Calculated properties

A Se(I) center in hexagonal MoPI (#186) (1 out of 8) was studied in PET-OMat-S (machine-learned potential) (remark: doubtful: it includes the strain energy of another functional's geometry), where its substitution energy equals -1.3 eV. Within DFT (LDA), a Fe(Ru) center in cubic TiNbRu₂ (#225) (1 out of 16) (remark: doubtful: it includes the strain energy of another functional's geometry) is found to have a substitution energy of 0.1 eV.